First-principles data

## GaInSb₂ (100) surface (space group Pmn2₁, orthorhombic), film 6.7 angstroms in thickness
HSE06+D3(BJ) results
conduction band minimum below the vacuum level: 4.18 eV

## Ga₂TeSe (space group R3m, rhombohedral), 2D form, number of layers: 3
HSE06@PBE results
remark: doubtful
conduction band minimum below the vacuum level: 4.49 eV

## Mg₆SeTe₅ (101̄0) surface (space group P3̄m1, trigonal), film 7.1 angstroms in thickness
PBEsol results
conduction band minimum below the vacuum level: 3.29 eV

## Sn₂GeS₂Se₄, 2D form
LDA results
remark: doubtful
conduction band minimum below the vacuum level: 5.62 eV

## SiO₂, (0001)-oriented film, approximately 7 Å thick
PBEsol results
conduction band minimum below the vacuum level: 4.94 eV

## SnGe (101̄0) surface (space group P6₃mc, hexagonal), H-terminated 11.2 Å slab
r²SCAN+D3(BJ) results
conduction band minimum below the vacuum level: 3.78 eV

## InSbTeSe2, sheet
PBEsol results
remark: doubtful
conduction band minimum below the vacuum level: 4.99 eV

## LiNaSe (110) surface (space group F4̄3m, cubic), film 9.2 angstroms in thickness
PBEsol results
remark: doubtful: the cells may differ in a second way, such as a distortion that only some of them made, so their differences needn't come from the stated change
conduction band minimum below the vacuum level: 2.12 eV

## AlGa₂Sb₃ (100) surface (space group Imm2, orthorhombic), film 8.7 angstroms in thickness
PBEsol+D3(BJ) results
conduction band minimum below the vacuum level: 3.91 eV

## ZrBaO₃ (100) surface (space group I4/mcm, tetragonal), film 11.9 angstroms in thickness
PBE results
conduction band minimum below the vacuum level: 2.30 eV

## 3R-WS2 (space group R3m), sheet, 2 layers
PBE results
remark: doubtful
conduction band minimum below the vacuum level: 3.95 eV

## MoS₂, 2D form
HSE06@PBE results
conduction band minimum below the vacuum level: 3.88 eV

## GaIn₄As₂Sb₃ (112̄0) surface (space group R3m, rhombohedral), film 9.0 angstroms in thickness
LAK results
conduction band minimum below the vacuum level: 3.92 eV

## Ga₃Se₂S (space group Cm, monoclinic), 2D form, number of layers: 2
LDA results
conduction band minimum below the vacuum level: 4.13 eV

## Sb₂SeTe₂, 2D form
r2SCAN results
remark: doubtful
conduction band minimum below the vacuum level: 4.49 eV

## HgCd₂STe₂ (010) surface (space group Imm2, orthorhombic), film 8.9 angstroms in thickness
PBEsol results
conduction band minimum below the vacuum level: 4.24 eV

## 2H-ZnS (112̄0) surface, film 9.5 angstroms in thickness
LDA results
conduction band minimum below the vacuum level: 3.85 eV
experimental value: ZnS (phase not stated): electron affinity = 4 eV

## anti-CdCl2-type Cs₂O (112̄0) surface, film 8.3 angstroms in thickness
r2SCAN results
conduction band minimum below the vacuum level: 0.97 eV
experimental value: Cs2O (R-3m): electron affinity = 0.6 eV (approximate)

## GaInN₂ (112̄0) surface (space group P3m1, trigonal), film 6.6 angstroms in thickness
HSE06@PBE results
conduction band minimum below the vacuum level: 4.24 eV

## InSc₂N₃ (010) surface (space group Immm, orthorhombic), film 6.9 angstroms in thickness
HSE06 results
conduction band minimum below the vacuum level: 2.17 eV

## chalcopyrite InCuSe₂ (110) surface (space group I4̄2d, tetragonal), film 6.1 angstroms in thickness
PBE+D3 results
conduction band minimum below the vacuum level: 4.39 eV
experimental value: InCuSe2 (chalcopyrite, I-42d): electron affinity = 4.6 eV (300 K)

## Al₂CS (112̄0) surface (space group R3m, rhombohedral), film 3.5 angstroms in thickness
r2SCAN results
conduction band minimum below the vacuum level: 2.70 eV

## InScN₂, (112̄0)-oriented film, approximately 7 Å thick
PBEsol results
conduction band minimum below the vacuum level: 3.30 eV

## MgO (space group Fm-3m), (110) surface, 18.0 Å film
LDA results
conduction band minimum below the vacuum level: 2.36 eV
experimental value: MgO (rocksalt, Fm-3m): electron affinity = 0.85 eV (300 K)

## HgTe (space group F-43m), (110) surface, 11.7 Å film
PBE results
conduction band minimum below the vacuum level: 4.53 eV
experimental value: HgTe (F-43m): electron affinity = 5.5 eV

## YN, (001) film, about 15 Å thick, with La for the outermost Y
PBEsol results
conduction band minimum below the vacuum level: 1.96 eV

## Ti2SeS3, sheet
r2SCAN results
conduction band minimum below the vacuum level: 5.86 eV

## alpha-cristobalite-like CO₂ (001) surface, film 12.7 angstroms in thickness
PBE results
conduction band minimum below the vacuum level: 3.54 eV

## hexagonal CdS (101̄0) surface, film 10.9 angstroms in thickness
HSE06@PBE results
conduction band minimum below the vacuum level: 4.32 eV
experimental value: CdS (P63mc): electron affinity = 4.5 eV (approximate value)

## MgZnO2 (space group P-6m2), (11-20) surface, 3.5 Å film
HSE06@PBE results
conduction band minimum below the vacuum level: 3.18 eV

## wurtzite SiC (101̄0) surface, H-terminated 8.0 Å slab
r2SCAN results
conduction band minimum below the vacuum level: 1.78 eV

## tetragonal ZrO₂ (100) surface, film 3.6 angstroms in thickness
WC results
conduction band minimum below the vacuum level: 2.67 eV
experimental value: ZrO2 (phase not stated): electron affinity = 2.5 eV